Computed values

ScNi4Au [F-43m, No. 216]
functional: PBEsol+DMFT
largest lasting moment of a d shell in the paramagnet: 0.174 μB
largest instantaneous moment of a d shell: 1.012 μB

L12 Ni3Si, substitutional beryllium impurity at the nickel site (Be_Ni), 1 in 24
functional: OFR2
remark: doubtful: it includes the strain energy of another functional's geometry
substitution energy: -0.17 eV

ZrNiAuAl [P-3m1, No. 164], (10-10)-oriented surface, 14.7 Å film
functional: r2SCAN
computed band gap: 0.00 eV

Hf2TaSi2 [P4/mbm, No. 127]
functional: PET-OMat-S (machine-learned potential)
energy of formation: -0.80 eV/atom